DFT results

Q: What does r²SCAN+rVV10 give for Li₂W₅S₁₂ (lithium tungsten sulfide) (P2, No. 3)?
A: The magnetic moment is 0.0 Bohr magnetons per atom.

Task: estimate the r2SCAN result for NaBa₂Sr₂SiS₄ (I-4, No. 82).
Answer: incompressibility 39 GPa

Task: estimate the r²SCAN with the RPA's correction result for a neutral N vacancy (VN) in Hf₂TaN₃ (hafnium tantalum nitride) (I4/mmm, No. 139).
Answer: N vacancy formation energy with RPA correction 0.86 eV

Task: estimate the r2SCAN result for RbHf₅N₆ (rubidium hafnium nitride) (P6₃/mmc, No. 194).
Answer: ΔH_f -1.7 eV/atom

Q: What does HSE06+D3 give for Bi₇Cu₈Ga(P₂Se₆)₈ (C2, No. 5)?
A: The computed band-gap energy is 1.5 eV.

Task: estimate the r2SCAN result for InHf₄S₈ (indium hafnium sulfide) (R3m, No. 160).
Answer: shear modulus 17 GPa and Young modulus 41 GPa

Task: estimate the r2SCAN result for MgTi₄N₅ (magnesium titanium nitride) (I4/m, No. 87).
Answer: magnetic moment 0.0 Bohr magnetons per atom

Q: What does RPBE give for Heusler Ni₂ZrSn (110)?
A: The adsorption energy of atomic carbon at the GGA-RPBE level is 1.53 eV, the adsorption energy of atomic oxygen at the GGA-RPBE level is -1.64 eV and the ΔE_C* − ΔE_O* (RPBE) is 3.18 eV.

Task: estimate the r2SCAN result for Ba₃TiNb₃₂O₅₆ (barium titanium niobium oxide) (Pm, No. 6).
Answer: atomic volume 13 Å3/atom

Task: estimate the r2SCAN result for KHf₄Nb₂N₉ (potassium hafnium niobium nitride) (C2, No. 5).
Answer: incompressibility 79 GPa

Task: estimate the r2SCAN result for Tc₃Ge (technetium germanide) (C2/m, No. 12).
Answer: atomic volume 14 Å3/atom

Q: What does r2SCAN give for Au2Ir3Te9 (Cmcm)?
A: The magnetic moment is 0.0 Bohr magnetons per atom.

Task: estimate the r2SCAN result for Mg₃Be₄P₄H₂ (R-3m, No. 166).
Answer: incompressibility 87 GPa

Q: What does HSE06 give for As2Te2Se (R-3m)?
A: The computed min. direct gap is 0.76 eV and the computed fundamental gap including spin–orbit effects is 0.51 eV.
In experiments on As2Te2Se (amorphous), the optical gap is 0.89 eV (optical absorption edge).

Task: estimate the r²SCAN+rVV10 result for GeTe₂ (germanium ditelluride) (P-3m1, No. 164).
Answer: E_exf 24.7 meV Å⁻² and exfoliation energy excluding the vdW contribution 9 meV Å⁻²

Task: estimate the r2SCAN result for Y₁₀HfN₁₂ (yttrium hafnium nitride) (I4mm, No. 107).
Answer: density 6.09 g/cm^3 and formation energy with respect to competing phases 48 meV atom⁻¹

Q: What does r2SCAN give for Zr5ZnSn3 (P63/mcm)?
A: The density is 7.60 g/cm^3, the formation energy with respect to competing phases is -49 meV atom⁻¹, the cohesive energy per atom is 5.06 eV/atom and the density of states at the Fermi level is 0.67 per eV per atom.

Q: What does r2SCAN give for Mn₂SnO₆ (manganese tin oxide) (P4₂/mnm, No. 136)?
A: The magnetic moment is 0.0 Bohr magnetons per atom.

Task: estimate the GW (G0W0 from r²SCAN) result for Ag₂Al₆AsP₃S₄ (Pm, No. 6) (start: r²SCAN).
Answer: computed band-gap energy 3.3 eV

Task: estimate the r²SCAN+rVV10 result for the (110) surface of CdBe3Se4 (Pna21).
Answer: specific surface energy 0.6 J/m2

Q: What does r2SCAN give for the (001) surface of La₄Ga₂O (lanthanum gallium oxide) (I4/mmm, No. 139)?
A: The specific surface energy is 0.7 J/m2.

Q: What does PBEsol give for rock-salt ScN (Fm-3m)?
A: The shear modulus is 167 GPa and the Young modulus is 398 GPa.

Q: What does r2SCAN give for LaCu₂Si₂ (lanthanum copper silicide) (I4/mmm, No. 139)?
A: The magnetic moment is 0.0 Bohr magnetons per atom.

Task: estimate the r²SCAN+rVV10 result for Tl3In(SO4)4F4 (P-1).
Answer: shear modulus 20 GPa and Young modulus 51 GPa